Simulation summary

Crystal, Symmetry, Case, Functional, Remark, Result
Pt4NiCu4, I4/mmm, -, PBEsol+DMFT, -, largest lasting moment of a d shell in the paramagnet 0.208 μB; largest instantaneous moment of a d shell 1.032 μB; mass enhancement of the quasiparticles 1.135
tetragonal Co2Al3, #139, -, PBEsol+DMFT, -, largest lasting moment of a d shell in the paramagnet 0.310 μB; largest instantaneous moment of a d shell 1.337 μB
ScRu2Bi, Fm-3m, -, PBEsol+DMFT, -, largest lasting moment of a d shell in the paramagnet 0.000 μB; largest instantaneous moment of a d shell 1.421 μB; mass enhancement of the quasiparticles 1.139
Fe5B2Si, Fmmm, -, PBEsol+DMFT, -, largest lasting moment of a d shell in the paramagnet 0.869 μB; largest instantaneous moment of a d shell 1.906 μB
orthorhombic Nb2WTiO8, #65, "(100) face, 3.4 Å thick film", PBEsol+DMFT, -, largest lasting moment of a d shell in the paramagnet 0.852 μB; largest instantaneous moment of a d shell 1.641 μB; mass enhancement of the quasiparticles 2.024
rhombohedral Pt4Ni3, #146, -, PBEsol+DMFT, -, largest lasting moment of a d shell in the paramagnet 0.356 μB; largest instantaneous moment of a d shell 1.056 μB
L12 Fe3Ge, -, "lithium at the germanium position (Li_Ge), 1 of 8 replaced", PBEsol+DMFT, -, largest lasting moment of a d shell in the paramagnet 1.833 μB; largest instantaneous moment of a d shell 2.349 μB
tetragonal Mg4MnPd5, #123, "(110) face, 4.3 Å thick film", PBEsol+DMFT, not the ground state, largest lasting moment of a d shell in the paramagnet 3.983 μB; largest instantaneous moment of a d shell 4.033 μB
tetragonal Mn2RuZnN, #123, "magnesium at the zinc position (Mg_Zn), 1 of 8 replaced", PBEsol+DMFT, -, largest lasting moment of a d shell in the paramagnet 2.397 μB; largest instantaneous moment of a d shell 2.882 μB
cubic NiTl2OsO6, #225, "chromium at the nickel position (Cr_Ni), 1 of 4 replaced", PBEsol+DMFT, not the ground state, largest lasting moment of a d shell in the paramagnet 2.768 μB; largest instantaneous moment of a d shell 2.962 μB
monoclinic KCrC4H4O10, #12, -, PBEsol+DMFT, -, largest lasting moment of a d shell in the paramagnet 2.957 μB; largest instantaneous moment of a d shell 3.091 μB
cubic Cs2CaMnF6, #225, "neutral fluorine vacancy (V_F), 30 atoms per supercell", PBEsol+DMFT, -, largest lasting moment of a d shell in the paramagnet 4.925 μB; largest instantaneous moment of a d shell 4.933 μB
Nb3ReSe8, Cm, "sheet, 1 layer", PBEsol+DMFT, -, largest lasting moment of a d shell in the paramagnet 0.304 μB; largest instantaneous moment of a d shell 1.711 μB; mass enhancement of the quasiparticles 1.181
Mo2VSnS8, P3m1, "In substituting for Mo (site 1 of 2), 1 in 6", PBEsol+DMFT, -, largest lasting moment of a d shell in the paramagnet 0.610 μB; largest instantaneous moment of a d shell 1.848 μB
trigonal Ru3Co4Ge2Si2, #156, -, PBEsol+DMFT, -, largest lasting moment of a d shell in the paramagnet 1.059 μB; largest instantaneous moment of a d shell 1.700 μB
cubic VIrCoGa, #216, "neutral iridium vacancy (Vac_Ir), 32 atoms per supercell", PBEsol+DMFT, -, largest lasting moment of a d shell in the paramagnet 1.206 μB; largest instantaneous moment of a d shell 1.958 μB
orthorhombic Co4Pt3Ni, #71, "(010) face, 5.6 Å thick film", PBEsol+DMFT, -, largest lasting moment of a d shell in the paramagnet 1.712 μB; largest instantaneous moment of a d shell 1.934 μB
cubic Ti4SnTe8, #216, "(001) face, 11.2 Å thick film", PBEsol+DMFT, -, largest lasting moment of a d shell in the paramagnet 0.509 μB; largest instantaneous moment of a d shell 1.662 μB; mass enhancement of the quasiparticles 1.447
tetragonal Ag2MnI4, #111, -, PBEsol+DMFT, -, largest lasting moment of a d shell in the paramagnet 4.851 μB; largest instantaneous moment of a d shell 4.867 μB
CuSbF6, Fm-3m, "Ge substituting for Sb, 1 in 4", PBEsol+DMFT, -, largest lasting moment of a d shell in the paramagnet 0.923 μB; largest instantaneous moment of a d shell 0.995 μB
Co2Pt6Ni4Al11Cd, Cm, -, PBEsol+DMFT, not the ground state, largest lasting moment of a d shell in the paramagnet 0.752 μB; largest instantaneous moment of a d shell 1.470 μB
rhombohedral Cr2TaNbC4, #166, -, PBEsol+DMFT, -, largest lasting moment of a d shell in the paramagnet 1.379 μB; largest instantaneous moment of a d shell 2.289 μB; mass enhancement of the quasiparticles 3.058
tetragonal Tl2MnSiSe4, #121, -, PBEsol+DMFT, not the ground state, largest lasting moment of a d shell in the paramagnet 4.809 μB; largest instantaneous moment of a d shell 4.829 μB
Co2PtCu4Al3, P3m1, "Zn substituting for Cu (site 4 of 4), 1 in 12", PBEsol+DMFT, -, largest lasting moment of a d shell in the paramagnet 0.852 μB; largest instantaneous moment of a d shell 1.544 μB
monoclinic Nb2MoCrN4, #6, -, PBEsol+DMFT, -, largest lasting moment of a d shell in the paramagnet 2.255 μB; largest instantaneous moment of a d shell 2.697 μB
2H-MoTe2, #194, "lithium at the molybdenum position (Li_Mo), 1 of 8 replaced", PBEsol+DMFT, -, largest lasting moment of a d shell in the paramagnet 0.567 μB; largest instantaneous moment of a d shell 1.857 μB
cubic Mg2Si, -, "niobium at the magnesium position (Nb_Mg), 2.5% Nb-doped", PBEsol+DMFT, -, largest lasting moment of a d shell in the paramagnet 1.188 μB; largest instantaneous moment of a d shell 2.073 μB
Ti4Co7Ge6, Im-3m, "As substituting for Co (6-fold site), 1 in 14", PBEsol+DMFT, -, largest lasting moment of a d shell in the paramagnet 0.220 μB; largest instantaneous moment of a d shell 1.621 μB
CsCl-type TiRu, -, "iron at the titanium position (Fe_Ti), 1 of 16 replaced", PBEsol+DMFT, -, largest lasting moment of a d shell in the paramagnet 2.886 μB; largest instantaneous moment of a d shell 3.037 μB
tetragonal V2CrCo, #123, -, PBEsol+DMFT, -, largest lasting moment of a d shell in the paramagnet 0.460 μB; largest instantaneous moment of a d shell 1.894 μB; mass enhancement of the quasiparticles 1.520
hexagonal MoN, #194, -, PBEsol+DMFT, -, largest lasting moment of a d shell in the paramagnet 0.095 μB; largest instantaneous moment of a d shell 1.669 μB
TiAsS4, P2/m, "sheet, 1 layer", PBEsol+DMFT, -, largest lasting moment of a d shell in the paramagnet 0.103 μB; largest instantaneous moment of a d shell 1.447 μB; mass enhancement of the quasiparticles 1.050